{"formula": "Heusler LuCu2In", "sg": "Fm-3m", "xc": "DFT-r2SCAN", "density [g/cm³]": 10.12, "energy above competing phases [meV/atom]": 39, "cohesive energy [eV/atom]": 3.98, "states at Fermi level [per eV per atom]": 0.33}